{"compound": "ScPdP", "space_group": "Pnma", "system": "(001) slab, 11.2 Å film", "method": "DFT-PBEsol", "E_surf [J/m2]": 1.99}
{"compound": "ScOsGe", "space_group": "P6̄2m", "system": "(101̄0) slab, 6.0 Å film", "method": "DFT-r2SCAN", "E_surf [J/m2]": 2.29}
{"compound": "barium hexafluorosilicate", "space_group": "Fm3̄m", "system": "(001) slab, 12.8 Å film", "method": "optB88-vdW", "E_surf [J/m2]": 0.34}
{"compound": "Hf₄In₂BN", "space_group": "P3̄m1", "system": "(101̄0) slab, 5.8 Å film", "method": "HISS", "remark": "doubtful: it includes the strain energy of another functional's geometry", "E_surf [J/m2]": 2.23}
{"compound": "Cd₃Zn₂Se₂Te₃", "space_group": "R3m", "system": "(112̄0) slab, 8.7 Å film", "method": "DFT-PBEsol", "E_surf [J/m2]": 0.29}
{"compound": "LiInSi₂O₆ pyroxene", "system": "(001) slab, 10.1 Å film", "method": "HSE12", "remark": "doubtful: it includes the strain energy of another functional's geometry", "E_surf [J/m2]": 1.35}
{"compound": "Zr₃GeO", "space_group": "Cmcm", "system": "(100) slab, 5.3 Å film", "method": "SevenNet-0 (machine-learned potential)", "E_surf [J/m2]": 1.55}
{"compound": "calcium zirconate", "space_group": "Cmcm", "system": "(010) slab, 20.7 Å film", "method": "rigid-ion Morse (force field)", "E_surf [J/m2]": 1.89}
{"compound": "YWN₂", "space_group": "Pnma", "system": "(001) slab, 10.4 Å film", "method": "BEEF-vdW", "remark": "doubtful: it includes the strain energy of another functional's geometry", "E_surf [J/m2]": 2.30}
{"compound": "SrAg₄", "space_group": "I4/mmm", "system": "(100) slab, 4.3 Å film", "method": "DFT-PBEsol", "E_surf [J/m2]": 0.79}
{"compound": "PtCu₂Al", "space_group": "I4̄m2", "system": "(100) slab, 7.5 Å film", "method": "rev-vdW-DF2", "remark": "doubtful: it includes the strain energy of another functional's geometry", "E_surf [J/m2]": 1.83}
{"compound": "ZrPtCuAl", "space_group": "F-43m", "system": "(110) surface, 4.5 Å film", "method": "EAM (force field)", "E_surf [J/m2]": 1.69}
{"compound": "LaPdBi₂", "space_group": "P4/nmm", "system": "(101) slab, 8.4 Å film", "method": "SCAN+rVV10", "remark": "doubtful: it includes the strain energy of another functional's geometry", "E_surf [J/m2]": 0.86}
{"compound": "HgGeSe", "space_group": "Pmn21", "system": "(100) surface, 7.8 Å film", "method": "DFT-PBEsol", "E_surf [J/m2]": 0.27}
{"compound": "Mg₂Pd₃Zn₄", "space_group": "C2/m", "system": "(100) slab, 8.3 Å film", "method": "vdW-DF-cx", "remark": "doubtful: it includes the strain energy of another functional's geometry", "E_surf [J/m2]": 1.76}
{"compound": "Al3AsSb2", "space_group": "I-4m2", "system": "(100) surface, 6.4 Å film", "method": "PET-OMAD-S (machine-learned potential)", "E_surf [J/m2]": 0.66}
{"compound": "InAlSe₂", "space_group": "Cc", "system": "(010) slab, 13.0 Å film", "method": "BEEF-vdW", "remark": "doubtful: it includes the strain energy of another functional's geometry", "E_surf [J/m2]": 0.29}
{"compound": "Sr2SiO4", "space_group": "Fddd", "system": "(001) surface, 9.7 Å film", "method": "DFT-r2SCAN", "E_surf [J/m2]": 0.81}
{"compound": "InGa₃Al₂N₆", "space_group": "P31m", "system": "(101̄0) slab, 14.5 Å film", "method": "DFT-PBEsol", "E_surf [J/m2]": 2.06}
{"compound": "Ni₃CuAl₂", "space_group": "P4/mmm", "system": "(110) slab, 4.1 Å film", "method": "DFT-r2SCAN", "E_surf [J/m2]": 1.81}
{"compound": "In₂Ga₃P₅", "space_group": "I4̄m2", "system": "(100) slab, 7.9 Å film", "method": "r2SCAN+SOC", "remark": "doubtful: it includes the strain energy of another functional's geometry", "E_surf [J/m2]": 0.79}
{"compound": "TaNb₂", "space_group": "I4/mmm", "system": "(001) slab, 14.8 Å film", "method": "DFT-HSE06", "remark": "doubtful: it includes the strain energy of another functional's geometry", "E_surf [J/m2]": 2.41}
{"compound": "Hf₅N₄", "space_group": "I4/m", "system": "(100) slab, 3.5 Å film", "method": "BEEF-vdW", "remark": "doubtful: it includes the strain energy of another functional's geometry", "E_surf [J/m2]": 2.20}
{"compound": "Ni₃Fe", "space_group": "R3̄m", "system": "(112̄0) slab, 4.9 Å film", "method": "HSE12s", "remark": "doubtful: it includes the strain energy of another functional's geometry", "E_surf [J/m2]": 1.31}
{"compound": "Sc₄AgZn", "space_group": "P4/mmm", "system": "(110) slab, 9.2 Å film", "method": "BLYP", "remark": "doubtful: it includes the strain energy of another functional's geometry", "E_surf [J/m2]": 0.74}
{"compound": "Co₄Ni", "space_group": "Immm", "system": "(001) slab, 12.2 Å film", "method": "MEAM (force field)", "E_surf [J/m2]": 1.91}
{"compound": "VNiGe", "space_group": "P2₁/m", "system": "(001) slab, 20.1 Å film", "method": "DFT-PBEsol", "E_surf [J/m2]": 2.95}
{"compound": "SrCa₃Ge₂", "space_group": "Pmc2₁", "system": "(110) slab, 12.8 Å film", "method": "r2SCAN+rVV10", "E_surf [J/m2]": 0.86}
{"compound": "YNiZn₃", "space_group": "P2₁/m", "system": "(001) slab, 13.0 Å film", "method": "DFT-HSE06", "remark": "doubtful: it includes the strain energy of another functional's geometry", "E_surf [J/m2]": 1.20}
{"compound": "Nb₄W₅Mo", "space_group": "P4/mmm", "system": "(101) slab, 12.5 Å film", "method": "AM05", "remark": "doubtful: it includes the strain energy of another functional's geometry", "E_surf [J/m2]": 3.86}
{"compound": "Hf₃Ti₂In₃", "space_group": "P6₃/mcm", "system": "(112̄0) slab, 8.2 Å film", "method": "DFT-PBEsol", "E_surf [J/m2]": 1.86}
{"compound": "Ca3AuSn3Ge2", "space_group": "P-62m", "system": "(10-10) surface, 6.5 Å film", "method": "DFT-r2SCAN", "E_surf [J/m2]": 0.57}